DFT results

an ordered Ge₀.₇₅Si₀.₂₅(11-20) slab (R3m, No. 160) (11.8 Å film, hydrogen-capped) was studied in DFT-r2SCAN, where its calculated Eg^dir equals 1.151 eV. an ordered In₀.₆Al₀.₄P₀.₄As₀.₆(11-20) slab (R3m, No. 160) (4.1 Å film) was studied in DFT-HSE06, where its calculated Eg^dir equals 2.700 eV. Within DFT-PBEsol, TiCu₄S₄ (I-42m, No. 121) is found to have a calculated Eg^dir of 1.722 eV. Experimentally, ZnTe (cubic, F-43m) has a band gap of 2.26 eV (300 K). Within DFT-HSE06, ZnTe (zinc telluride) (P6₄22, No. 181) is found to have a calculated Eg^dir of 1.342 eV. Within PBE0@PBE, a ReCsN₂F₂(001) slab (C2/c, No. 15) (12.2 Å film) is found to have a calculated Eg^dir of 3.204 eV. Within rSCAN, β-molybdenum disilicide is found to have a calculated Eg^dir of 0.645 eV. The (101) facet of Bi₂O₂Se (bismuth oxyselenide) (I4/mmm, No. 139) (11.1 Å film) was studied in DFT (LDA), where its calculated Eg^dir equals 1.448 eV. brucite MgH₂O₂ (P-3m1, No. 164) was studied in PBE0@PBE, where its calculated Eg^dir equals 7.284 eV.